compound; symmetry; system; functional; remark; CQ(⁶⁹Ga) [MHz]; Voronoi spin population of the atom [electrons]
wurtzite GaN; P63mc; vacancy of Ga next to a vacancy of N, charge +3, spin 3/2, about Cs symmetry, nucleus: Ga with 4 N at 1.93 to 1.95 Å, 1.94 Å from the atom with the most spin, mean of 2 alike; PBEsol on HSE06 geometries; "a state with opposed spins is lower; the ground state is unsure"; 10.7; -0.001